| Crystal | Symmetry | Functional | Energy of mixing ΔE_mix (reference states: CsAgO and CsCuO, both in space group I4/mmm) [meV per atom] |
|---|---|---|---|
| Cs4Cu3AgO4 | Fmm2 | vdW-DF3-opt1 | -0.241 |